{"formula": "calcite-type InBO3", "case": "neutral missing B atom, B-rich conditions", "xc": "r2SCAN+rVV10", "E_form [eV]": 10.39}
{"formula": "Ni5Ir3", "sg": "Cmmm", "case": "neutral Ir vacancy, Ir-rich", "xc": "r2SCAN", "E_form [eV]": 1.40}